[WC] Co2MgO4 (Fd-3m, no. 227), initial space group Fd-3m: computed VBM–CBM gap = 0.66 eV